{"compound": "Rb2V2BrCl5", "space_group": "#38", "method": "DFT (LDA)", "remark": "not the ground state; doubtful: it includes the strain energy of another functional's geometry", "mixing enthalpy with respect to P63/mmc RbVBr3 and P63/mmc RbVCl3 [meV per atom]": 0.443}